First-principles data

orthorhombic CsRbMgCd2Te4 [P212121, no. 19] / r2SCAN+rVV10 / total magnetic moment per atom: 0.00 μ_B/atom
tetragonal LiAg3 [I4/mmm, no. 139], (112)-oriented surface / r2SCAN / vacuum work function: 4.01 eV
orthorhombic IrGeP [Pmn21, no. 31] / r2SCAN / calculated E_g^dir: 0.69 eV
monoclinic ordered Zr0.25Ti0.75O2 [Pc, no. 7] / HSE06 / ion-clamped dielectric constant: 5.15 / lowest optical phonon frequency at Γ: 108 cm⁻¹ / maximum phonon frequency ω_max at Γ (with NAC): 881 cm⁻¹
Ba2Te7O16 [C2], (001) surface / r2SCAN / surface energy: 0.49 J/m^2
monoclinic MgInAlO4 [P2/m, no. 10], wavelength: 213, thickness: 1000, diameter: 30, bias: 2, gap: HSE06, bands: semilocal / a photodiode's simulation (drift-diffusion, with HSE06's gap and AMSET on r2SCAN's bands) / photodiode f_3dB: 25.82 GHz / QE (λ = 213 nm): 100 % / bandwidth-efficiency product: 25.82 GHz / saturation photocurrent density: 2798.5 A/cm²
BaSbSe2F [P21] / at 0 K, r2SCAN+rVV10 / maximum clamped Pockels coefficient r^S: 22.09 pm/V / largest product of refractive index cubed and clamped Pockels coefficient: 443.1 pm/V / constant-strain n³r normalised by the permittivity along the field for the most favourable direction: 35.92 pm/V
tetragonal Pb3Th5O4 [P4/mmm, no. 123] / r2SCAN / atomic volume: 22.8 Å3/atom
tetragonal ZnGa2SnN4 [I-42m, no. 121], temperature: 300 / Boltzmann equation in PET-MAD, on a structure that the potential relaxed and DFT didn't / average κ_L at 300 K (MLIP, BTE): 71.49 W/m·K / lattice thermal conductivity along the most conductive direction at 300 K from the Boltzmann transport equation with a machine-learned potential: 72.62 W/m·K / lattice thermal conductivity along the least conductive direction at 300 K (BTE, machine-learned potential): 69.22 W/m·K / lattice thermal conductivity anisotropy ratio κ_max/κ_min at 300 K (BTE, machine-learned potential): 1.05 / isotropic average of κ_l at 300 K in the absence of isotopic disorder (MLFF-based Boltzmann transport calculation): 83.25 W/m·K / mean relative phonon linewidth at 300 K (BTE, machine-learning potential): 0.31 %
cubic ordered Hg0.25Cd0.75S [P-43m, no. 215] / HSE06 / calculated VBM–CBM gap: 1.66 eV
hexagonal WO2 [P63/mmc, no. 194], start: r²SCAN / G0W0 from r2SCAN / lowest direct r2SCAN+G0W0 bandgap: 2.45 eV / lowest direct bandgap relative to the fundamental bandgap (one-shot GW from r2SCAN): 0.66 eV
rhombohedral Cs8In27Sb19 [R3, no. 146], temperature: 300 / r2SCAN+rVV10 / c-axis phonon thermal conductivity κ_ph at T = 300 K (Boltzmann transport equation, r²SCAN meta-GGA): 0.70 W/m·K